Zr2FeSi2 in Immm, no. 71 / DFT (r2SCAN) / field gradient Vzz (Zr) 2.06 ×10²¹ V/m² / field gradient's asymmetry (Zr) 0.72 / quadrupole coupling size (Zr) 8.75 MHz / highest NQR line (Zr) 2.43 MHz / field gradient Vzz (Fe) -2.38 ×10²¹ V/m² / field gradient's asymmetry (Fe) 0.57